First-principles data

crystal & system & functional & remark & result \\
\hline
bare Mo(110) surface & reaction MoCl5 → MoCl4* + Cl* at a full inhibitor layer of phenol (bound by phenol → C6H5O* + ½ H2; 2.6 per nm²), 1.54 nm² cell, gas at 10 Pa & transition-state theory on optB88-vdW//r2SCAN+rVV10 & not checked against measurements; each molecule is taken to wait as the bound ion; with estimated vibrations & log10 of the reverse rate constant in s⁻¹ (400 °C) 12.1 \\
a-HfO$_{2}$ with an OH site density of 6.7 sites/nm² & reaction O-H* + Hf(OtBu)4 → O-Hf(OtBu)3* + tBuOH (Hf(OtBu)4 = tetrakis(tert-butoxo)hafnium) at a full inhibitor layer of butanethiol (bound by BuSH + OH* → C4H9S* + H2O; 3.3 per nm²), less one molecule per cell,, 1.19 nm² cell, gas at 10 Pa & transition-state theory on r2SCAN+rVV10 & not checked against measurements; an unconfirmed saddle; one patch of a glass that a learned potential made; with estimated vibrations & log10 of the reverse rate constant in s⁻¹ (250 °C) 11.6; log10 of the reaction probability per collision (250 °C) -3.7 \\
bare C54 TiSi$_{2}$(001) surface & reaction [C6H6N]* + MoCl5 → Cl* + [C6H6N]MoCl4 at a full inhibitor layer of aniline (bound by aniline → C6H6N* + H*; 4.5 per nm²), 1.57 nm² cell, gas at 10 Pa & transition-state theory on r2SCAN+rVV10 & not checked against measurements; from a constrained structure, not a true saddle; the slab has a lower form; with estimated vibrations & log10 of the reverse rate constant in s⁻¹ (400 °C) 12.4; log10 of the reaction probability per collision (400 °C) -11.3 \\
amorphous Si3N4 with 4.3 NH2 and 4.3 NH per nm² & reaction NH2* + aniline → NHPh* + NH3, 1.16 nm² cell, gas at 10 Pa & transition-state theory on rev-vdW-DF2//r2SCAN+rVV10 & this method missed its lab check on sticking probabilities; its edge-sharing tetrahedra may be unusually reactive; one patch of a glass that a learned potential made; the slab has a lower form; with estimated vibrations & log10 of the reverse rate constant in s⁻¹ (250 °C) -3.1; log10 of the reaction probability per collision (250 °C) -14.8 \\
a-Ta$_{2}$O$_{5}$ with an OH site density of 4.7 sites/nm² & reaction O-H* + HfCp(OMe)3 → O-Hf(C5H5)(OMe)2* + MeOH (HfCp(OMe)3 = (cyclopentadienyl)trimethoxohafnium), 1.27 nm² cell, gas at 10 Pa & transition-state theory on ωB97M-V//r2SCAN+rVV10 & r2SCAN+rVV10 missed its lab check on sticking probabilities; one patch of a glass that a learned potential made; the slab has a lower form; with estimated vibrations & log10 of the reverse rate constant in s⁻¹ (250 °C) 8.4; log10 of the reaction probability per collision (250 °C) 0.0 \\
clean (100) surface of TiN & reaction WF6 → WF5* + F* at a full inhibitor layer of aniline (bound by aniline → C6H6N* + ½ H2; 4.5 per nm²), less one molecule per cell,, 1.78 nm² cell, gas at 10 Pa & transition-state theory on rev-vdW-DF2//r2SCAN+rVV10 & not checked against measurements; from a constrained structure, not a true saddle; the rate leaves out the wait in a deeper state, so may be far too fast; the top may be a constrained point on the way into the layer; with estimated vibrations & log10 of the reverse rate constant in s⁻¹ (400 °C) -6.3; log10 of the reaction probability per collision (400 °C) -2.4 \\
bare Cu(111) & reaction HfCp(NMe2)3 → C11H22HfN3* + H* (by C-H scission; HfCp(NMe2)3 = (cyclopentadienyl)tris(dimethylamido)hafnium) at a full inhibitor layer of methanethiol (bound by MeSH → CH3S* + ½ H2; 6.1 per nm²), less one molecule per cell,, 1.48 nm² cell, gas at 10 Pa & transition-state theory on rev-vdW-DF2//r2SCAN+rVV10 & not checked against measurements; a product has no bond to the surface, and might desorb; an unconfirmed saddle; the inhibitors move aside, over an unknown barrier; with estimated vibrations & log10 of the reverse rate constant in s⁻¹ (250 °C) 11.7 \\
AlN(0001), with NH2 on three in four of the top Al atoms and NH3 on the rest & reaction N-H* + MoO2Br2 → N-MoO2Br* + HBr, 1.00 nm² cell, gas at 10 Pa & transition-state theory on rev-vdW-DF2//r2SCAN+rVV10 & this method missed its lab check on sticking probabilities; the adsorbed by-product has given its proton to another atom; the polar slab has an unscreened field & log10 of the reverse rate constant in s⁻¹ (250 °C) 11.3 \\